First-principles data

Ba2In2Sn7 in C2/m by DFT (r2SCAN) → density of states at the Fermi level 0.38 per eV per atom
K2TlPbCl6 in P21/c by r2SCAN+rVV10 → occupied Pb 6s band center relative to the Fermi level -6.83 eV, per-atom electron population of the occupied Pb(6p) states 1.3, per-atom electron population of the occupied Cl(3p) states 5.5, occupied Cl 3p band center relative to the Fermi level -2.77 eV
LaMg2InSi in I4mm by DFT (r2SCAN) → atomic volume 24.0 Å^3/atom
Ca3Fe2O6 in I4/mmm by r2SCAN+U → G 55.5 GPa, Young's modulus 146 GPa, Poisson's ratio σ 0.32, D_calc 3.97 g/cm³, modulus of hydrostatic compression 133 GPa, universal elastic anisotropy index 1.8
BaSr2PbF8 in I4/mmm by DFT (r2SCAN) → energy spacing of the two uppermost valence bands 1.34 eV
La5PtAu2 in Pbam by DFT (r2SCAN) → Im ε_inter at ħω = 0.5 eV 108, Im ε_inter at ħω = 0.75 eV 64, Im ε_inter at ħω = 1 eV 43, Im ε_inter at ħω = 1.25 eV 31, Im ε_inter at ħω = 1.5 eV 26, Im ε_inter at ħω = 2 eV 15
ScPd4Au3 in I4/mmm by DFT (r2SCAN) → Sc 3d PDOS at EF (states/eV/Sc atom) 0.20, Pd 4d PDOS at EF (states/eV/Pd atom) 0.16, Au 5d PDOS at EF (states/eV/Au atom) 0.098
(C10H10N2I)(PF6) in C2/m by r2SCAN+rVV10 → ΔE_hull 203 meV per atom, cohesive energy of the solid 4.71 eV per atom, D_calc 2.06 g/cm³, E_form (SOC) -0.696 eV per atom
Sr6SnO8 in Fm-3m by DFT (r2SCAN) → calculated Eg^dir (with SOC) 3.00 eV
FrK5Cl6 in C2/m by hybrid DFT (HSE06) → calculated E_gap 6.23 eV
ScCrSi in Pnma by DFT (r2SCAN) → maximum ρλ over the transport axes 68.2 ×10⁻¹⁶ Ω m²
NiPTe in Pmn2_1 by DFT (r2SCAN) → ħω_p (intraband, unscreened) 4.51 eV, lowest bare plasma energy over all polarisations 4.22 eV, energy of the lowest-lying plasmon 19.57 eV, solar absorptivity of the opaque material 43 %, light transmittance τv of a 10 nm layer 20 %, hyperbolic spectral bandwidth Δ(ħω) 0.00 eV
CaY5Al3 in P63/mcm by DFT (r2SCAN) → Bader volume averaged over Ca sites 16.1 Å³, Bader volume averaged over Y sites 20.4 Å³, Bader volume averaged over Al sites 41.3 Å³
C9H7BrO2 in P1 by r2SCAN+rVV10 → single-crystal elastic constant C44 10.7 GPa, single-crystal elastic constant C55 3.0 GPa, single-crystal elastic constant C66 8.5 GPa, single-crystal elastic constant C14 -2.0 GPa, single-crystal elastic constant C15 0.3 GPa, single-crystal elastic constant C16 0.4 GPa
CaPb2SnSe4 in P2/m by r2SCAN+rVV10 → density of states effective mass for electrons 0.19 m_0, conduction-band effective DOS at room temperature 2.1e+18 cm^-3, energy separation to the next conduction band 0.23 eV, hole effective mass 0.096 m_0, hole DOS effective mass 0.090 m_0, VB effective density of states at room temperature 6.8e+17 cm^-3
Rb2Ni3RhF12 in R-3m by r2SCAN+U → per-atom electron population of the occupied F(2p) states 5.7, occupied F 2p band center relative to the Fermi level -3.83 eV